{"formula": "Rh6RuTi", "sg": "P4/mmm", "xc": "r²SCAN", "mean Bader effective charge Q_B of Ti [e]": 1.55, "mean Bader effective charge Q_B of Ru [e]": 0.26, "mean Bader effective charge Q_B of Rh [e]": -0.30}